Simulation summary

TASK on r²SCAN geometries gives Ti-substituted rutile GeO₂ (P42/mnm) ([Ti] = 2.2×10²¹ cm⁻³, 6.25% of Ge sites) (neutral dopants in a periodic supercell, undoped r2SCAN lattice parameters, without SOC) (remark: not checked against measurements) a theoretical mean in-gap impurity-band position ⟨EIB⟩ − E_VBM of 3.16 eV, a theoretical lower edge of the in-gap impurity band relative to the VBM of 3.09 eV, a theoretical in-gap impurity band maximum above the valence band edge of 3.21 eV, an in-gap impurity band filling of 0.0 %, a percentage titanium character of the dopant-induced band in the gap of 87 % and a fraction of the in-gap impurity band localized on the nearest neighbors of Ti of 2 %.

DFT-r2SCAN gives an O atom (bonded to 4 In; 2.79 Å from the defect) at an O vacancy holding one H (charge +1; as H on metal; the missing O was bonded to 3 In and 1 Ga; nearest metals In at 2.0 Å, In at 2.4 Å, Ga at 2.5 Å, In at 2.6 Å and In at 2.8 Å) in amorphous In-Ga oxide (In:Ga = 3:1) (remark: not checked against measurements; a learned potential made the glass; includes a lasting rearrangement of the glass; without the cell's charged background, about 0.2 eV higher per unit of positive charge; with the core hole its sign may differ) an initial-state ΔBE(O 1s) vs. the O mean in the defect-free film of 0.22 eV and a defect-induced initial-state shift in the O 1s binding energy of the same atom of -0.05 eV.

DFT-r2SCAN predicts that an O atom (bonded to 4 In; 3.55 Å from the defect) at two interstitial H from a split H2 (charge 0; as one H on metal and a hydroxyl; the metals nearest to either H are In at 1.9 Å, In at 2.0 Å, In at 2.5 Å, In at 2.6 Å and In at 2.7 Å) in amorphous oxide with a metal composition of In:Ga:Zn = 10:1:1 (remark: such values missed their lab check; a learned potential made the glass) has a ¹⁷O quadrupole coupling constant (C_Q) of 1.79 MHz and an electric-field-gradient (EFG) asymmetry η of 0.26.

r²SCAN+rVV10 predicts that a Ta atom (bonded to 5 F, and to O of the surface) of intact adsorbed TaF5 on (111) surface of iridium with 25% of its fcc hollows occupied by oxygen in a 2×2 superstructure (θ = 0.98 nm⁻²) (remark: a bond of the surface opens) has a shortest Ta–F bond of 1.85 Å, a largest bonded Ta–F distance of 2.09 Å, a tantalum–oxygen bond distance to the surface of 1.88 Å and a height h above the top non-H atom of the adsorbate-free slab of 2.1 Å.

HISS predicts that V_N defect in the interface region of Si₃N₄ on GaN(11̄00) (3.4 Å into the GaN from interface 2, site bonded to 4 Ga) (remark: one site in one model; the same calculation in HSE06 missed its lab check) has a thermodynamic charge-state transition energy (+1/0) from the valence band top of GaN of 3.34 eV and a thermodynamic charge-state transition energy (0/-1) from the valence band top of GaN of 3.44 eV.

DLPNO-CCSD(T)/CBS//B3LYP-D4 plus ωB97M-V/SMD solvation predicts that the aqueous cleavage of the Si-C bond of SiF3-C≡CH (a cluster model of a low-k film, as made or after a plasma) by acid hydrolysis with H3O⁺ (associative pathway, 3 additional explicit waters, etchant concentration 1 mol/L) (remark: this method missed its lab check; the change with temperature is unreliable; probably too high, as the hydronium must stay beside the bond) has a log10 of the Eyring rate constant per bond (s⁻¹) at 80 °C and 1 M etchant of -10.0 and a log10 of the Eyring rate constant per bond (s⁻¹) at 160 °C and 1 M etchant of -7.7.

optB88-vdW on rev-vdW-DF2 geometries gives an ordered monolayer of the thiol C6HF5S (R-SH → RS* + H*, R = pentafluorophenyl, H* on a surface anion) on pristine m-WO₃(001) (remark: not checked against measurements; a small difference, which magnifies errors; at one density or more, protons moved, so the layer isn't quite the equation's product) an incremental reaction energy per added molecule (1.84 → 3.69 nm⁻², negative if exothermic) of -1.3 eV.

DFT-r2SCAN gives O replacing As (O_As) in zincblende AsGa [F4̄3m] (N↑ − N↓ equivalent to 1 μB at q = 0 and 0 μB at q = -1) (remark: one charge is never the lowest (negative U); from an extrapolated curve; such values missed their lab check) a relaxation energy in charge state 0, from the equilibrium geometry of charge state -1 of 0.83 eV.

DFT (LDA) gives La-doped polar orthorhombic HfO₂ (Pca2₁) with La on 12.5% of cation sites, compensating vacancies on 3.12% of O sites, and the dopants filling adjacent cation planes normal to b in turn (zero external stress, Hf₂₈La₄O₆₂ periodic cell, one domain, index 1 for the long axis and 3 for the polar axis, pointing along P relative to fluorite) (remark: not checked against measurements) a C11 of 336 GPa, a C22 of 363 GPa, a C33 of 357 GPa, a C23 of 130 GPa, a C13 of 147 GPa and a C12 of 159 GPa.

HSE06 ΔSCF predicts that an N atom (bonded to 1 O at 1.48 Å and 3 Ga at 1.95 to 1.99 Å; 0.0 Å from the defect's centre; 0.9 Å into the GaN from the interface at the N face (000-1) of GaN) at an N dangling bond (backed by three Ga) (charge +1; 0.9 Å into the GaN from the interface at the N face (000-1) of GaN) in a stack of HfO₂/GaN(0001) stack (remark: atoms' shifts narrowly missed their lab check; one small model of the interface; the defect has rebonded away from its first site) has a N 1s core-level shift relative to the mean binding energy inside defect-free GaN of 1.70 eV.

r²SCAN+rVV10 predicts that an O atom (bonded to C; one of 2 alike) of intact adsorbed dicobalt hexacarbonyl tert-butylacetylene on TiSi₂(001) (Strukturbericht C54, clean surface) (θ = 0.64 nm⁻²) (remark: the thin slab distorts; the surface is metastable, as it has a lower form; partly dissociated, with a bond stretched by over 18%) has a d_O-C of 1.14 Å and a height h above the top non-H atom of the adsorbate-free slab of 4.3 Å.

r²SCAN+rVV10 gives the band of the Mo-O stretch of OH bonded to three Mo (one mode per cell) at the reacting site after the step H2O → OH* + H* (H2O dissociates at a bond to H) on Mo(110), with half a layer of O in threefold hollows (2×1) (1.1 nm² cell) (remark: such values missed their lab check in r2SCAN+rVV10; the product may have lower forms) a wave number (harmonic) of 337 cm⁻¹ and a harmonic vibrational frequency upon H-to-D isotopic substitution of 312 cm⁻¹.

PBEsol ΔSCF on r²SCAN geometries gives a Ti atom (bonded to 5 N at 2.02 to 2.14 Å and 1 H at 2.08 Å; bonded to the added H; in the electrode's outer plane) at H on O's site (2.0 Å into the amorphous SiO2 from the electrode's outer plane) in a stack of amorphous SiO2 between TiN(001) electrodes with 1.7 more O per nm² (remark: atoms' shifts narrowly missed their lab check; one small model of the interface) a Ti 2p core-level shift relative to the same atom in the defect-free structure of 0.06 eV, a ΔEB^initial(Ti 2p) vs. the same atom without the defect of 0.04 eV and a Ti 2p chemical shift due to final-state effects, relative to the same atom in the defect-free system of 0.02 eV.

rev-vdW-DF2 gives an ordered monolayer of the phosphonic acid C11H26NO3P (R-PO(OH)2 → RPO3H* + ½ H2, R = 11-aminoundecyl) on clean Au(111) (grafting density 3.43 molecules/nm², 1 per simulation cell) (remark: not checked against measurements; without the herringbone reconstruction) a monolayer formation energy per molecule from the uncoated substrate and the vapor (negative values favorable) of -1.35 eV, an areal reaction energy ΔE/A (uncoated surface and gas as reference, ΔE < 0 favorable) of -4.6 eV/nm² and a work function of the bare surface of 5.46 eV.

HSE06 ΔSCF on r²SCAN geometries predicts that Sn replacing Al (Sn_Al) in rhombohedral perovskite AlLaO₃ (charge -1, atom: Al with 6 O at 1.79 to 1.94 Å, 3.7 Å from the defect) (remark: such values missed their lab check, which had only other elements) has an Al 2p core-level shift relative to the perfect crystal of -0.43 eV.

rev-vdW-DF2//r²SCAN+rVV10 predicts that AsH₃ adsorbate on an unpassivated Si₀.₅Ge₀.₅(100) substrate, p(2×2) buckled-dimer reconstruction (adsorbed as the whole molecule, 0.82 per square nanometre) (remark: the same calculation in r2SCAN+rVV10 missed its lab check; one random arrangement of the alloy; at best metastable, as a reacted form is lower in r2SCAN+rVV10) has an adsorption energy (negative if bound) of -0.77 eV.

LC-ωPBE-D3(BJ)/SMD//B3LYP-D4 predicts that the aqueous cleavage of the Si-N bond of Si(OPO(OH)2)(OH)2-NHSiH3 (a cluster model of nitride in phosphoric acid) by HO2⁻ (keeping its O-O bond) (3 further explicit waters, etchant at 1 mol/L, associative path) (remark: this method missed its lab check; the change with temperature is unreliable; ωB97M-V's Si-N barriers are far below those from measured etch rates) has a log10 of the Eyring rate constant per bond (s⁻¹) at 80 °C and 1 M etchant of 4.9.

harmonic transition-state theory on rev-vdW-DF2 predicts that the reaction NiCp(NO)* → Ni(cyclo[CCHCHCHCH])(NO)* + H* on Ni-terminated δ-Ni2Si(100) (axes b < a < c) precovered with 3.8 Cl per nm² (A = 1.05 nm²) (remark: this method missed its lab check on clean surfaces' barriers; the layer rearranges into a higher form than its reference, and a lower one may exist; no saddle was found on the path; may be too fast, as any rise to the separated fragments isn't counted) has a log₁₀ of the reaction probability per gas-surface collision at 300 °C, without blocking by the layer of 0.0.

optB88-vdW//rev-vdW-DF2 predicts that SiH2I adsorbed on Ni/Si-terminated NiSi(111) precovered with 1.9 (EtCp) per nm² (1.54 nm² cell) (remark: the same calculation in rev-vdW-DF2 missed its lab check on clean surfaces) has a ΔEf (vs. SiH₄(g), HI(g), H₂(g)) of -1.97 eV.

DFT-r2SCAN gives a Zn atom (bonded to 4 O; 3.80 Å from the defect) at an O vacancy holding one H (charge -1; as H on metal; the missing O was bonded to 2 In, 1 Ga and 1 Zn; nearest metals Ga at 2.1 Å, In at 2.1 Å, Zn at 2.5 Å, In at 2.5 Å and In at 3.6 Å) in amorphous oxide with a metal composition of In:Ga:Zn = 3:2:1 (remark: not checked against measurements; a learned potential made the glass; metals trap two of the electrons, and in HSE06 such forms are almost never as stable as charge +1; includes a lasting rearrangement of the glass; without the cell's charged background, about 0.2 eV higher per unit of positive charge; with the core hole its sign may differ) an initial-state ΔBE(Zn 1s) vs. the Zn mean in the defect-free film of 0.12 eV and a defect-induced initial-state shift in the Zn 1s binding energy of the same atom of 0.02 eV.

r²SCAN on HSE06 geometries gives Zr replacing Al neighboring Zr replacing Al (Zr_Al–Zr_Al) in α-Al₂O₃ (charge -1, spin 1/2, about Ci symmetry, nucleus: Al with 6 O at 1.83 to 2.11 Å, 2.77 Å from the atom with the most spin, mean of 2 alike) a ²⁷Al quadrupolar coupling constant of -7.76 MHz and a Voronoi spin population of the atom of 0.001 electrons.

TASK gives an O vacancy near the interface of SiO2 on the polar faces of GaN (1.4 Å into the amorphous SiO2 from interface 2, the N face, (000-1), of GaN against SiO2) (remark: one site in one model; one charge is only metastable; includes a wider rearrangement of the stack; the same calculation in HSE06 missed its lab check) a thermodynamic charge-state transition energy (+2/+1) from the valence band top of GaN of 3.51 eV.

r²SCAN+rVV10 gives the reaction Si-O + H2 → Si-H + H-O of one molecule with one Si-O bond in normal-density SiO₂ continuous random network generated by bond switching (one typical bond, r = 1.6 Å, θ(Si–O–Si) = 147°, nearest neighbors of attacked Si: 4 O, of leaving O: 2 Si) (remark: barely checked against measurements; the glass is a bond-switching model; probably about 0.2 eV too low, to judge by coupled cluster on molecules) a ΔE‡ (relative to the separated gas molecule and glass) of 2.88 eV and an activation energy relative to the molecule's lowest-energy state next to the bond of 2.99 eV.

ωB97M-V/SMD//B3LYP-D4 predicts that the aqueous cleavage of the Ti-N bond of Ti(NH2)3-NHTi(NH2)3 (a cluster model of a nitrogen-rich nitride of Ti) by H2O2 (keeping its O-O bond) (microsolvated by 3 extra waters, 1 mol/L etchant, metal binds the entering ligand first) (remark: this method missed its lab check; includes the metal's uptake of water; the metal may hold too few waters; forms with a further bridge, which can be much lower, were left out) has a relative Gibbs energy of TS4 (Ti-N bond breaking, 25 °C, separated reactants set to zero) of -437.8 kJ mol⁻¹.

r²SCAN+rVV10 gives a free-standing (101) film of 5 cation layers cut from polar orthorhombic (Pca21) HfO2 (polar axis c, bare) (remark: not checked against measurements; includes the effect of the field from its faces' net charge; it may have no barrier to the lower form; only metastable) an excess stress per surface in the direction of the 5.01 Å cell edge (positive values tensile) of -1.83 N/m, an excess stress per surface transverse to the 5.01 Å cell edge (positive values tensile) of 4.13 N/m and a per-face excess shear stress magnitude along the 5.01 Å cell vector of 0.05 N/m.

RPBE on rescaled r²SCAN geometries gives a substrate-free layer, 1.1 nm thick, parallel to the (001) plane of Si₂Zr [Cmcm] (6-layer slab) a density of states at the Fermi level of 0.249 states/(eV atom).

r²SCAN + Landauer transport predicts that Ni impurity at the hcp Ru (101̄3)[12̄10] symmetric tilt GB (substitutional at Ru site, 2.25 solute atoms/nm²) (remark: this method missed its lab check on pure metals' clean boundaries; may not be converged) has an added area-specific resistance vs. the undoped boundary of 0.046 fΩ m², a resistance-area product of 0.365 fΩ m², a 1 − T̄ (T̄ = mean electron transmission probability) of 39.1 % and a Landauer G/A of 1.071 ×10¹⁵ S/m².

HSE06 ΔSCF on r²SCAN geometries predicts that a Ga atom (neighbours O at 1.82, 1.86 and 2.01 Å; H at 1.52 Å; nearest metal Ga at 2.97 Å; 1.52 Å from the defect) at interstitial H (charge -1; as H on metal; nearest metals Ga at 1.5 Å, Ga at 2.2 Å, Ga at 2.6 Å, Ga at 3.2 Å and Ga at 3.3 Å) in amorphous In-Ga mixed oxide with a molar In-to-Ga ratio of 1:5 (remark: not checked against measurements; a learned potential made the glass; usually not the lowest form at this charge; without the cell's charged background, about 0.2 eV higher per unit of positive charge) has a core-electron binding energy shift ΔCEBE of Ga 2p from the Ga mean in the defect-free film of -0.60 eV.

ωB97M-V/SMD//B3LYP-D4 gives H₃O⁺-assisted Si–O bond cleavage by H₃PO₄ in the low-k organosilicate cluster model Si(CH₃)(OH)₂-OSiH₃ in aqueous solution (associative reaction path, 1 M etchant as a preformed complex, 3 added explicit waters) (remark: this method missed its lab check) a gas-phase electronic term ΔE‡_gas of the Gibbs energy of activation at 25 °C of 16.3 kJ mol⁻¹, a ΔΔG‡_solv (continuum model, 25 °C) of -8.4 kJ mol⁻¹, a contribution of the zero-point energy change to the free energy of activation at 25 °C of 13.2 kJ mol⁻¹ and a thermal enthalpy term in the activation free energy at 25 °C of -5.1 kJ mol⁻¹.

DFT-r2SCAN gives an In atom (bonded to 5 O; 3.51 Å from the defect) at interstitial H (charge +1; as a hydroxyl; nearest metals In at 2.7 Å, In at 2.8 Å, Zn at 2.8 Å, In at 2.9 Å and In at 3.1 Å) in amorphous In-Zn mixed oxide with a molar In-to-Zn ratio of 2:1 (remark: such values missed their lab check, which had only other elements; a learned potential made the glass) an indium-115 quadrupolar coupling C_Q of -121 MHz and an electric-field-gradient (EFG) asymmetry η of 0.82.

ωB97M-V/SMD//B3LYP-D4 predicts that the initial TS of Si–Si bond oxidation in SiH(SiH₃)₂–SiH₃ (silicon cluster model) by HO₂⁻ in aqueous solution (2 further explicit waters, etchant at 1 mol/L, multistep oxidation; at this point: Si-O forms) has a bond order (Wiberg) of the Si–Si linkage to the departing fragment of 0.98, a central Si atomic charge (IAO) of 0.01 e and an IAO charge on the leaving Si of 0.46 e.

harmonic transition-state theory on r²SCAN+rVV10//rev-vdW-DF2 predicts that the reaction Mo(C6H6)2* → Mo(cyclo[CCHCHCHCHCH])(C6H6)* + H* on Si-terminated tetragonal MoSi2(112) precovered with 4.8 CH3 per nm² (A = 1.65 nm²) (remark: the same calculation in rev-vdW-DF2 missed its lab check on clean surfaces' barriers; the barrier may be too high, as the path starts above the reactants' lowest state; the barrier may be too low, as DFT didn't follow the whole path; DFT didn't follow the whole path; may be too fast, as any rise to the separated fragments isn't counted) has a log10 of the forward rate coefficient in s⁻¹ at 200 °C of -2.0, a log10 of the forward rate coefficient in s⁻¹ at 300 °C of 0.5, a log10 of the forward rate coefficient in s⁻¹ at 400 °C of 2.2 and a log₁₀ of the reaction probability per gas-surface collision at 300 °C, without blocking by the layer of -11.1.